Calculated properties

With LAK on r2SCAN geometries, we obtain for an In atom (neighbours O at 2.12, 2.15, 2.20 and 2.23 Å; H at 1.85 Å; nearest metal In at 3.30 Å; 1.85 Å from the defect) at an O vacancy holding one H (charge +1; as H on metal; the missing O was bonded to 2 In and 2 Ga; nearest metals Ga at 2.1 Å, In at 2.2 Å, Ga at 2.4 Å, In at 2.9 Å and In at 3.4 Å) in amorphous In-Ga oxide (In:Ga = 1:1) (remark: such values missed their lab check, which had only other elements; a learned potential made the glass; the structure isn't a minimum in HSE06) a nuclear quadrupole interaction constant C_Q(¹¹⁵In) of 209 MHz and an asymmetry parameter η of the electric field gradient tensor of 0.50.